## hydroxylated β-Ga2O3(010), with 5.8 terminal OH and 5.8 bridging OH per nm², etch step *Ga + *OH + HF(g) + HF(g) → *Ga-F + HF(g) + H2O(g) (HF turning OH into H2O, with a second HF as the proton's relay), 1.37 nm² cell
HSE06-D3(BJ)//r2SCAN+rVV10 results
remark: not checked against measurements; a better way to the gas may need less; a higher saddle may lie on the way; the saddle covers only a later part of the step
overall barrier height (greatest energy of any state above any preceding one, desorption steps included): 1.97 eV

## gaseous SiCl3(dmp), name: trichloro(3-dimethylaminopropyl)silane
G0W0@ωB97X-D3(BJ)//ωB97X-D3(BJ) results
BE of occupied level 1 (levels counted from the highest, degeneracies grouped): 8.9 eV
BE of occupied level 2 (levels counted from the highest, degeneracies grouped): 11.2 eV
BE of occupied level 3 (levels counted from the highest, degeneracies grouped): 11.2 eV
BE of occupied level 4 (levels counted from the highest, degeneracies grouped): 11.5 eV
BE of occupied level 5 (levels counted from the highest, degeneracies grouped): 11.7 eV
BE of occupied level 6 (levels counted from the highest, degeneracies grouped): 12.3 eV

## Ge(100)-(2×1) slab, one SH plus one H per dimer, every SH on the same row side, etch step (*Ge)2(*GeH)Ge(SH) + H2O(g) + H2O(g) → (*Ge)2(*GeH)Ge(OH) + H2O(g) + H2S(g) (H2O replacing SH, with a second H2O as the proton's relay), at a site where one Ge atom starts bonded to S at 2.26, Ge at 2.45, Ge at 2.46, Ge at 2.50 Å, 1.28 nm² cell
ωB97M-V//r2SCAN+rVV10 results
remark: not checked against measurements
joint adsorption energy of both molecules prior to reaction, with negative values for bound states: -1.01 eV
ΔEr from isolated reactants to desorbed products: 0.48 eV
minimum ΔE_rxn over the sites sampled (separated reactants → separated products): 0.40 eV
E(adsorbed products) − E(separated reactants): 0.29 eV
energy required to desorb both product molecules into the gas phase: 0.19 eV

## amorphous In-Ga-Zn-O (In:Ga:Zn = 3:1:2), O atom (bonded to 3 In and 1 Ga; to 2 In and 1 Ga without the defect; 2.97 Å from the defect) at an O vacancy with one H 2.3 Å away (charge -1; as H on metal; the missing O was bonded to 3 In and 1 Ga; the metals nearest to the vacant site are Ga at 1.8 Å, In at 2.1 Å, In at 2.3 Å, In at 2.7 Å and Zn at 3.0 Å)
HSE06 on r2SCAN geometries results
remark: such values missed their lab check; a learned potential made the glass; the structure isn't a minimum in HSE06; it may ionize in a larger cell; metals trap two of the electrons, and in HSE06 such forms are almost never as stable as charge +1
NQCC C_Q for ¹⁷O: 2.88 MHz